| Formula | Space group | System | Theory | Remark | Result |
|---|---|---|---|---|---|
| ZrTiSi | I4/mmm, no. 139 | - | DFT (PBEsol) | - | N(E) within ~0.2 eV of E<sub>F</sub> 0.874 states/eV per atom; shear modulus (VRH average) 69.80 GPa; VRH Young's modulus 179.8 GPa; elastic stiffness constant C<sub>11</sub> 187.8 GPa; elastic stiffness constant C<sub>12</sub> 141.8 GPa; elastic stiffness constant C<sub>13</sub> 78.28 GPa |
| MnAl | Pmma | (100) surface, 8.5 Å film | PBEsol+SOC | - | N(E) within ~0.2 eV of E<sub>F</sub> 0.795 states/eV per atom; max. atomic spin moment m<sub>s</sub> 2.684 Bohr magnetons; magnitude of the largest atomic orbital magnetic moment 0.022 Bohr magnetons |
| Cu2Si | P-62m | (10-10) surface, 4.0 Å film | DFT-LDA | doubtful | N(E) within ~0.2 eV of E<sub>F</sub> 0.482 states/eV per atom |
| Ti<sub>5</sub>Ru<sub>3</sub> | - | thin film exposing the (110) face, about 9 Å thick, with nickel in place of the outermost ruthenium | r2SCAN meta-GGA | - | N(E) within ~0.2 eV of E<sub>F</sub> 0.835 states/eV per atom |
| La<sub>3</sub>GeS<sub>2</sub> | P-3m1, no. 164 | (11-20) face, t<sub>film</sub> = 4.2 Å | DFT (PBEsol) | doubtful | N(E) within ~0.2 eV of E<sub>F</sub> 0.473 states/eV per atom |
| InPd<sub>4</sub>Sb<sub>3</sub> | Imm2, no. 44 | - | rMS-RPBEl | - | N(E) within ~0.2 eV of E<sub>F</sub> 0.443 states/eV per atom |
| IrCoAl2 | P4/mmm | - | r2SCAN meta-GGA | - | N(E) within ~0.2 eV of E<sub>F</sub> 0.216 states/eV per atom; degree of spin polarisation around E<sub>F</sub> 31.65 %; max. atomic spin moment m<sub>s</sub> 0.564 Bohr magnetons |
| Zr3N2 | R3m | (11-20) surface, 6.4 Å film | HSE06 hybrid DFT | - | N(E) within ~0.2 eV of E<sub>F</sub> 0.599 states/eV per atom |
| Ba<sub>3</sub>Mg<sub>2</sub>Zn | P4/mmm, no. 123 | (101) face, t<sub>film</sub> = 11.7 Å | DFT (PBEsol) | - | N(E) within ~0.2 eV of E<sub>F</sub> 0.982 states/eV per atom |
| LaAgPb | P6<sub>3</sub>mc, no. 186 | (11-20) face, t<sub>film</sub> = 9.7 Å | r2SCAN+SOC | - | N(E) within ~0.2 eV of E<sub>F</sub> 0.247 states/eV per atom |
| B2 PtAl | Pm-3m | (110) surface, 6.5 Å film | vdW-DF-cx | - | N(E) within ~0.2 eV of E<sub>F</sub> 0.418 states/eV per atom |
| Nb<sub>2</sub>Ni<sub>7</sub> | C2/m, no. 12 | (001) face, t<sub>film</sub> = 17.6 Å | DFT (PBEsol) | - | N(E) within ~0.2 eV of E<sub>F</sub> 0.883 states/eV per atom |
| ScHf<sub>4</sub>Rh<sub>5</sub> | P4/mmm, no. 123 | (110) face, t<sub>film</sub> = 6.9 Å | HSE06 hybrid DFT | - | N(E) within ~0.2 eV of E<sub>F</sub> 0.458 states/eV per atom |
| Zr<sub>3</sub>In | P6<sub>3</sub>/mmc, no. 194 | (0001) face, t<sub>film</sub> = 10.3 Å | r2SCAN meta-GGA | - | N(E) within ~0.2 eV of E<sub>F</sub> 1.429 states/eV per atom |
| CrAl | P4/nmm, no. 129 | (001) face, t<sub>film</sub> = 11.6 Å | DFT (PBEsol) | - | N(E) within ~0.2 eV of E<sub>F</sub> 0.517 states/eV per atom |
| Y<sub>4</sub>AgZn | P4/mmm, no. 123 | (101) face, t<sub>film</sub> = 10.2 Å | HSE06 hybrid DFT | - | N(E) within ~0.2 eV of E<sub>F</sub> 0.983 states/eV per atom |
| Y<sub>6</sub>CuSe<sub>3</sub>S<sub>2</sub> | C2/m, no. 12 | (010) face, t<sub>film</sub> = 5.9 Å | HISS | - | N(E) within ~0.2 eV of E<sub>F</sub> 0.531 states/eV per atom |
| NbRu<sub>3</sub>Ni<sub>2</sub>Al<sub>4</sub> | Amm2, no. 38 | (010) face, t<sub>film</sub> = 8.4 Å | r2SCAN+rVV10 | - | N(E) within ~0.2 eV of E<sub>F</sub> 0.494 states/eV per atom |
| HfAlC<sub>2</sub> | P4/mmm, no. 123 | - | MGGAC | - | N(E) within ~0.2 eV of E<sub>F</sub> 0.588 states/eV per atom; average Fermi velocity 4.399 10⁵ m/s |
| TiPt<sub>2</sub>Cu | P4/mmm, no. 123 | - | r2SCAN+SOC | - | N(E) within ~0.2 eV of E<sub>F</sub> 0.346 states/eV per atom; average Fermi velocity 5.231 10⁵ m/s |
| MoCr8 | - | (101) film, about 8 Å thick ({310} on the underlying cubic axes), with V for the outermost Cr | HISS | - | N(E) within ~0.2 eV of E<sub>F</sub> 0.499 states/eV per atom |
| YNiP2 | I-4m2 | (100) surface, 7.5 Å film | DFT (PBEsol) | - | N(E) within ~0.2 eV of E<sub>F</sub> 0.543 states/eV per atom |
| Mo<sub>3</sub>GeSi<sub>5</sub> | Imm2, no. 44 | (010) face, t<sub>film</sub> = 4.8 Å | r2SCAN meta-GGA | - | N(E) within ~0.2 eV of E<sub>F</sub> 0.848 states/eV per atom |
| YPt<sub>2</sub>In | - | thin film exposing the (010) face, thickness ≈ 9 Å, indices referred to the ordered cell, Al substituted for the outermost In | r2SCAN meta-GGA | - | N(E) within ~0.2 eV of E<sub>F</sub> 0.468 states/eV per atom |
| ordered Ba<sub>0.5</sub>Sr<sub>0.5</sub> | P-3m1, no. 164 | (10-10) face, t<sub>film</sub> = 7.4 Å | HSE06 hybrid DFT | doubtful | N(E) within ~0.2 eV of E<sub>F</sub> 1.555 states/eV per atom |
| CaTcF<sub>6</sub> | Fm-3m, no. 225 | (110) face, t<sub>film</sub> = 8.8 Å | DFT (PBEsol) | - | N(E) within ~0.2 eV of E<sub>F</sub> 1.911 states/eV per atom |
| Zr<sub>3</sub>TaC<sub>2</sub>N<sub>2</sub> | R-3m, no. 166 | (11-20) face, t<sub>film</sub> = 8.0 Å | DFT (PBEsol) | - | N(E) within ~0.2 eV of E<sub>F</sub> 0.376 states/eV per atom |
| ScCoCuIn | F-43m, no. 216 | (110) face, t<sub>film</sub> = 4.4 Å | DFT (PBEsol) | - | N(E) within ~0.2 eV of E<sub>F</sub> 0.736 states/eV per atom; max. atomic spin moment m<sub>s</sub> 0.000 Bohr magnetons |
| Ti<sub>4</sub>SnC<sub>2</sub>Se | P-6m2, no. 187 | - | DFT (PBEsol) | - | N(E) within ~0.2 eV of E<sub>F</sub> 0.435 states/eV per atom; shear modulus (VRH average) 111.2 GPa; VRH Young's modulus 270.2 GPa; elastic stiffness constant C<sub>11</sub> 295.8 GPa; elastic stiffness constant C<sub>12</sub> 89.92 GPa; elastic stiffness constant C<sub>13</sub> 87.28 GPa |
| NiAlGe | F-43m, no. 216 | (110) face, t<sub>film</sub> = 7.9 Å | r2SCAN+rVV10 | doubtful | N(E) within ~0.2 eV of E<sub>F</sub> 0.586 states/eV per atom |
| Zr<sub>2</sub>TiAu | P4/mmm, no. 123 | (110) face, t<sub>film</sub> = 6.6 Å | BEEF-vdW | - | N(E) within ~0.2 eV of E<sub>F</sub> 1.377 states/eV per atom |
| Pd<sub>4</sub>Ge | Cmmm, no. 65 | (100) face, t<sub>film</sub> = 8.0 Å | DFT-LDA | - | N(E) within ~0.2 eV of E<sub>F</sub> 0.432 states/eV per atom |